DFT results

Compound & Symmetry & System & Method & Remark & Phonon mean free path at 50% cumulative thermal conductivity [nm] \\
\hline
rhombohedral GaInO4Zn & R3m & As dopant on a Ga site, ordered structure, neutral defects at 1 × 10²⁰ cm⁻³, 300 K, RTA & HSE06 (partly with r²SCAN force constants) + T-matrix and Boltzmann transport & the same calculation in r2SCAN missed its lab check; the real, disordered material conducts heat much less well & 200 \\